DFT results

| formula | symmetry | theory | ρ(300 K) [micro-ohm cm] |
|---|---|---|---|
| Ti2TcPt | Fm-3m | DFT-r2SCAN | 32.4 |